Formula	Symmetry	System	Method	Result
RuAu	P4/nmm	-	DFT (PBEsol)	average DOS within approximately ±0.2 eV of the Fermi level 0.819 states/eV per atom; mean carrier speed at the Fermi energy 4.114 10⁵ m/s; modulus of rigidity (Hill average) 79.43 GPa; modulus of elasticity (Hill average) 212.9 GPa; elastic stiffness constant C<sub>11</sub> 401.6 GPa; elastic stiffness constant C<sub>12</sub> 127.9 GPa
nickel disilicide (NiSi<sub>2</sub>)	Pnnm	lattice parameters set to PtSi<sub>2</sub> values	r2SCAN meta-GGA	lowest zone-center optical phonon frequency (negative if imaginary) 89.87 cm^-1